DFT results

Formula	Symmetry	System	expt.	Method	ΔE$_f$ [eV per atom]
trigonal ZrCs$_2$F$_6$	P$\bar{3}$m1	-	-	r²SCAN	-3.7
RbTlGeS3	C2/m	-	-	r2SCAN+rVV10	-0.8
orthorhombic CoBiO$_3$	Pnma	-	-	r2SCAN+U	-1.2
NiB2O4	C2/c	-	-	r²SCAN	-2.2
K2GeSe3	P-1	-	-	r²SCAN	-1.0
rhombohedral In$_3$Te	R$\bar{3}$m	-	-	r2SCAN+rVV10	-0.2
orthorhombic GaBiO$_3$	Pnma	spin-paired calculation	-	r2SCAN+U	-1.7
delafossite ScCuO$_2$	R$\bar{3}$m	-	-	r²SCAN	-2.6
trigonal V$_2$Ga$_4$O$_9$	P$\bar{3}$c1	-	-	HSE	-2.2
Y6As5Te	C2/m	-	-	r²SCAN	-1.8
orthorhombic Y$_2$SeS$_2$	Immm	-	-	r²SCAN	-2.3
As4S3	Pnma	-	-	HSE06+D3	-0.1
monoclinic Bi$_2$SnIn$_2$	C2/m	spin-paired calculation	-	r2SCAN+rVV10	0.1
hexagonal ZnCo$_2$Ce	P6$_3$/mmc	-	-	r²SCAN	-0.1
tetragonal LiKF$_2$	P4/nmm	-	-	r²SCAN	-3.0
chalcopyrite ZnSiAs$_2$	-	-	formation enthalpy -92.9 kJ/mol	HSE	-0.3
hexagonal Sb$_2$Si$_3$O$_9$	P6$_3$/m	-	-	r2SCAN+rVV10	-2.5
monoclinic RbOH	P2$_1$/m	-	formation enthalpy -418.2 kJ/mol (298.15 K)	r²SCAN	-1.4
hexagonal InAuO$_2$	P6$_3$/mmc	-	-	r²SCAN	-1.2
CuC3N4H5S	P21/c	-	-	r2SCAN+rVV10	0.0